DFT results

When an ultrathin sheet of Pd₂TeSeS₂ (in-plane strain: +2%, biaxial) is calculated with DFT-r2SCAN (remark: doubtful), the conduction band minimum below the vacuum level is 4.40 eV. We ran DFT-PBEsol on an ultrathin sheet of MoO₃ and found that its conduction band minimum below the vacuum level is 6.82 eV.